Simulation summary

We ran r2SCAN+rVV10//rev-vdW-DF2 on the reaction Ru(PhEt)(chd)* → Ru(PhEt)* + chd* on Ru(10-15) (PhEt: ethylbenzene, chd: 1,3-cyclohexadiene) (remark: the same calculation in rev-vdW-DF2 missed its lab check; a bond is so stretched that an adsorbate may be little more than its pieces) and found that its ETS − EIS, with the adsorbed reactant as initial state is 0.51 eV.
We ran GGA-PBEsol on the band of the bend of OH bonded to two Hf (mixed with the antisymmetric Hf-O stretch of O bonded to three Hf; the 3rd highest in wavenumber of 5 such; one mode per cell) at the reacting site after the step O-HfCl3* + H2O → O-HfCl2(OH)* + HCl (earlier: HfCl4 binds at O-H and loses Cl as HCl) on hydroxylated monoclinic HfO₂(1̄11) with terminal and bridging OH densities of 2.3 and 2.3 nm⁻² respectively (lateral cell size 1.3 nm²) (remark: such values missed their lab check in r2SCAN+rVV10; the product may have lower forms) and found that its ω_harm is 657 cm⁻¹.
We ran r2SCAN+rVV10 on a C atom (in a molecule with no bond to the surface; bonded to 3 H and C; one of 3 alike) of intact adsorbed (2,4-dimethylpentadienyl)(ethylcyclopentadienyl)ruthenium on α-cristobalite SiO₂(101) surface with 4.9 single silanol groups per nm² (coverage = 0.61/nm2) and found that its bonded C–H distance is 1.09 angstrom, its bond length d(C-C) is 1.50 angstrom and its height h above the top non-H atom of the adsorbate-free slab is 2.5 angstrom.
We ran ωB97X-D3(BJ) on gaseous AuCl3⁻ (doublet, anion of: gold trichloride) and found that its min. Au-Cl distance (centre to ligand) is 2.307 angstrom, its maximum Au–Cl distance (central atom to ligand) is 2.397 angstrom, its min ∠Cl-Au-Cl is 99 degrees and its maximum bond angle θ(Cl-Au-Cl) is 162 degrees.
When CH3CHCH2 adsorbed on Al/Sc-terminated Al3Sc(111) is calculated with optB88-vdW//rev-vdW-DF2 (remark: the same calculation in rev-vdW-DF2 missed its lab check), the adsorption energy ΔE_ads (exothermic negative) is -0.86 eV and the E_f (vs. CH₄(g), H₂(g)) is 1.94 eV.
We ran r2SCAN-D4//ωB97X-D3(BJ) on the gas-phase protolysis Ti(N(CH3)2)4 + CH3OH → Ti(N(CH3)2)3(CH3O) + HN(CH3)2 (remark: the same calculation in ωB97M-V missed its lab check on transition metals' reaction enthalpies) and found that its reaction enthalpy ΔHr (298 K) is -64.4 kJ/mol.
We ran r2SCAN+rVV10 on the reaction Mo(NMe2)4 → Mo(NMe2)3* + NMe2* (with further changes of bonds; Mo(NMe2)4 = tetrakis(dimethylamido)molybdenum) on OH-covered Cu₂O(100) (5.6 bridging OH per nm²), a model for native Cu oxide (lateral cell area: 1.43 nm²) (remark: this method missed its lab check on barriers; a lower path may exist; its electronic state is in doubt) and found that its activation energy from the adsorbed state is 0.70 eV and its transition-state energy relative to the separated reactants is -0.41 eV.
We ran r2SCAN+rVV10 on the reaction HfCp(NMe2)3 → C11H22HfN3* + H* (by C-H scission; HfCp(NMe2)3 = (cyclopentadienyl)tris(dimethylamido)hafnium) at a full inhibitor layer of bis(dimethylamino)dimethylsilane (bound by SiMe2(NMe2)2 → SiC4H12N* + C2H6N*; 1.3 per nm²), less one molecule per cell, on pristine W(110) (lateral cell area: 1.48 nm²) (remark: an unconfirmed saddle) and found that its reacting C···H separation at the transition state is 1.53 angstrom, its reacting H···W separation at the transition state is 1.83 angstrom and its reacting C···W separation at the transition state is 3.58 angstrom.
When an O atom (bonded to 3 In and 1 Zn; 3.75 Å from the defect) at interstitial H (charge +1; as a hydroxyl; nearest metals In at 2.5 Å, In at 2.7 Å, In at 2.7 Å, Ga at 2.7 Å and Ga at 2.8 Å) in a-InGaZnO₄ is calculated with r²SCAN (remark: not checked against measurements; a learned potential made the glass; without the cell's charged background, about 0.2 eV higher per unit of positive charge; with the core hole its sign may differ), the initial-state O 1s core-level shift (CLS) from the mean O binding energy in the defect-free film is -0.26 eV and the initial-state O 1s core-level binding energy shift relative to the same atom in the defect-free structure is 0.04 eV.
We ran optB88-vdW//rev-vdW-DF2 on adsorbed CH₂CCH on Ir(211) (remark: the same calculation in rev-vdW-DF2 missed its lab check) and found that its E_f (vs. CH₄(g), H₂(g)) is 2.14 eV.
When the reaction MoCp(CO)2* → Mo(CO)2* + (Cp)* on Mo(111) is calculated with RPBE//rev-vdW-DF2 (remark: this method puts whole depositions too far uphill), the surface reaction energy ΔE, each adsorbate in its own cell is -0.33 eV.
When dissociative electron attachment to gas-phase CF₃CF=CHF giving F⁻ + CHFCFCF₂ (parent molecule: (Z)-1,2,3,3,3-pentafluoropropene) is calculated with CCSD(T)//ωB97X-D3(BJ) (remark: not checked against measurements), the thermodynamic threshold energy at 0 K is 1.76 eV.
We ran HSE06-D3(BJ)//r2SCAN+rVV10 on an inhibitor layer of methanethiol (bound by MeSH + OH* → CH3S* + H2O) on amorphous Al₂O₃ with 7.2 OH per 100 Å² of surface (lateral cell area: 1.11 nm²) (remark: r2SCAN+rVV10 missed its lab check on layers' densities and losses; one patch of a glass that a learned potential made; the full layer is unfavourable at 200 °C and 100 Pa; the slab has a lower form) and found that its reaction energy per additional molecule on increasing the coverage from 3.6 to 4.5 nm⁻² is 0.09 eV and its reaction energy per additional molecule on increasing the coverage from 4.5 to 5.4 nm⁻² is 0.51 eV.
We ran transition-state theory on optB88-vdW//r2SCAN+rVV10 (no better than guessing on published processes) on the initial uptake of bis(cyclopentadienyl)cobalt after the inhibitor butanethiol (100 Pa; a layer with a one-molecule gap in each cell wherever it stays) on pristine Cu(111) against a methylated amorphous SiO₂ model of SiOCH bearing 2.8 Si-CH₃ and 1.4 OH groups per nm² (under 10 Pa of precursor) (remark: r2SCAN+rVV10 missed its lab check on sticking probabilities; first steps on ideal surfaces, not a film's selectivity; one patch of a glass that a learned potential made; the slab may have a lower form; this approach missed its lab check on selectivity; uptake on Cu(111) is rough) and found that its log10 of the uptake rate ratio of Cu(111) to SiOCH at 150 °C is -12.9 and its log10 of the uptake rate ratio of Cu(111) to SiOCH at 250 °C is -11.5.
When an antiparallel bilayer of HfSe2 sliding from AbC AcB to AbC BaC stacking (at -2% biaxial strain, sites lettered from the bottom, anions in capitals) is calculated with r2SCAN+rVV10 (remark: not checked against measurements), the critical shear stress for interlayer sliding is 253 MPa, the C11 component of the monolayer's 2D stiffness tensor is 89.0 N/m and the C12 component of the monolayer's 2D stiffness tensor is 19.3 N/m.
We ran scalar-relativistic ωB97M-V on the Ni–Tc pair (neutral atoms, isolated) (lowest state identified, atoms colliding head-on, vs. initial relative kinetic energy) (remark: not checked against measurements) and found that its apsis of the collision at 1000 eV is 0.603 angstrom and its apsis of the collision at 3000 eV is 0.4267 angstrom.
When the reaction CH2NH* → CH2* + NH* on Si-terminated CoSi2(111) is calculated with harmonic transition-state theory on rev-vdW-DF2 (remark: this method missed its lab check on barriers; the barrier may be too low, as DFT didn't follow the whole path), the decadic logarithm of the forward rate coefficient in s⁻¹ at 200 °C is 2.4, the decadic logarithm of the forward rate coefficient in s⁻¹ at 300 °C is 4.4, the decadic logarithm of the forward rate coefficient in s⁻¹ at 400 °C is 5.7, the 300 °C reverse rate constant per site at unit coverages, log10(k/s⁻¹) is 6.0 and the log10 of the reactive sticking coefficient at 300 °C is -0.3.
When atomic H on the Ru/Si-terminated CsCl-type RuSi(110) surface (H at its most stable site, 1.4 atoms/nm²) is calculated with rev-vdW-DF2, the maximum host-atom displacement is 0.06 angstrom and the strain energy in the host matrix is 0.05 eV.
We ran r²SCAN on CaCu₅ [P6/mmm, no. 191] (r2SCAN-relaxed structure) and found that its vF (Fermi-surface average) is 8.42 ×10⁵ m/s.
When the gas-phase reaction Hf(OH)3 → Hf(OH)2 + OH is calculated with a collision-limit estimate on ωB97M(2)//PBE0-D3(BJ) (remark: not checked against measurements), the log10 k∞ (s⁻¹), upper bound, 200 °C is -40.7, the log10 k∞ (s⁻¹), upper bound, 300 °C is -30.7 and the log10 k∞ (s⁻¹), upper bound, 400 °C is -23.8.
We ran r2SCAN ΔSCF on the O atom (of those within 4 Å) whose 1s level changes most at an O vacancy holding one H (charge +1) in amorphous indium gallium zinc oxide with an atomic ratio of In:Ga:Zn = 1:3:6 (remark: not checked against measurements; a learned potential made the glass; without the cell's charged background, about 0.2 eV higher per unit of positive charge; some sites include a lasting rearrangement of the glass) and found that its O 1s BE shift vs. the defect-free film's O mean (average of 12 sites) is 0.18 eV, its Eb(O 1s, lowest of 12 sites) − Eb(O 1s, defect-free film mean) is -0.54 eV and its highest of 12 site-resolved oxygen 1s binding-energy shifts, with the oxygen mean in the defect-free film taken as zero is 0.89 eV.
When the recoil ejection of Cl from the surface of slab of Si(100)-(2×1) with each dimer atom capped by one H and HCl subsequently added at an areal density of 2.5 nm⁻² (momentum imparted along the outward normal to the topmost atom, Cl, held to the surface by 1 Cl-Si bond, 1.18 nm² surface cell at 0 K) is calculated with HSE06 on r2SCAN geometries (remark: the same calculation in r2SCAN missed its lab check on differences between elements' cohesive energies), the neutral Cl removal energy at frozen geometry is 4.51 eV.
When the product complex of the gas-phase silylation Pt(MeCp)(CH3)3 + SiH4 → Pt(SiH3)(CH3)3 + MeCpH (singlet; MeCpH: 1-methylcyclopentadiene) is calculated with PBE0-D3(BJ)//ωB97X-D3(BJ) (remark: not checked against measurements), the enthalpy relative to the separated reactants at 298 K is -26.1 kJ/mol.
When the gas-phase reaction SnH3(OMe) → SnH2(OMe) + H is calculated with ωB97M(2)//PBE0-D3(BJ), the reaction enthalpy for bond cleavage at 298 K is 311.9 kJ/mol.